Q: What does PBE+D3 give for 6H-silicon carbide (started as P63mc)?
A: The bulk modulus is 219 GPa.
In the lab, it shows a bulk modulus of 216.5 GPa (6H, ultrasonic).

Task: estimate the PBEsol result for orthorhombic manganese telluride (MnTe) in Cmcm, no. 63 (+4.5% biaxial strain in the (001) plane).
Answer: magnetization M 0.0 μB/atom